| Crystal | Space group | Theory | Result |
|---|---|---|---|
| FeGaAl | No. 47 | r2SCAN meta-GGA | plasma frequency 1.89 eV; root-mean-square Fermi velocity 5.17 ×10⁵ m/s; interconnect figure of merit ρλ 76.4 ×10⁻¹⁶ Ω m²; min. plasma freq. 1.32 eV; maximum plasma energy ħω_p 2.16 eV; figure of merit ρλ along the optimal transport axis 61.3 ×10⁻¹⁶ Ω m² |
| Cm4VO4Se4 | C2/m | r2SCAN meta-GGA | per-atom curium 6d orbital population (occupied states) 1.4; mean energy of filled Cm 6d states referenced to the top of the valence band -3.40 eV; per-atom curium 5f orbital population (occupied states) 7.1; mean energy of filled Cm 5f states referenced to the top of the valence band -2.10 eV; n(V 3d) per atom summed over filled states 3.3; barycentre of the filled part of the V 3d band referenced to the valence band edge Ev -2.72 eV |
| Cs₃NaIrO₆ | No. 167 | r2SCAN meta-GGA | calculated minimum direct energy gap 0.24 eV |
| Ti₃Mn₂RuSi₃ | No. 38 | r2SCAN meta-GGA | ⟨V_Bader⟩(Ti) 9.9 Å3; ⟨V_Bader⟩(Mn) 13.1 Å3; ⟨V_Bader⟩(Ru) 18.6 Å3; ⟨V_Bader⟩(Si) 16.5 Å3 |
| Mg₇Ag₂ | No. 164 | r2SCAN meta-GGA | n(Ag 4d) per atom summed over filled states 9.9; occupied Ag 4d band center relative to the Fermi level -5.44 eV |
| MgTiCuZn | No. 216 | r2SCAN meta-GGA | bulk modulus 103 GPa |
| Zn2Ga | Fd-3m | r2SCAN meta-GGA | imaginary part of the interband dielectric function at 3 eV 5.9; imaginary part of the interband dielectric function at 5 eV 1.3 |
| ZnBeTe₂ | No. 115 | r2SCAN+rVV10 | hole eff. mass (ab plane) 0.38 m_e; hole effective mass along the c axis 0.48 m_e |